Computed values

Q: What does r²SCAN give for Mn at the Al position in AlN (net magnetization 4 μB (q = 0), 5 μB (q = -1)) (remark: such energies were too low in their lab check)?
A: The vertical PL energy, conduction band electron captured by the defect at q = 0 is 2.03 eV, the vertical photoionisation energy for electron release from charge state -1 is 3.57 eV, the vertical luminescence energy for valence-band hole capture, initial defect charge -1 is 1.34 eV and the Franck-Condon photoionization energy for hole release from charge 0 is 2.87 eV.

Q: What does PW6B95-D3(BJ)//ωB97X-D3(BJ) give for the reactant complex of the gas-phase abstraction Cu(P(CH3)3)(acac) + H → Cu(P(CH2)(CH3)2)(acac) + H2 (doublet; acac: acetylacetonate) (remark: not checked against measurements)?
A: The ΔH(298 K) relative to separated reactants is -97.4 kJ mol⁻¹.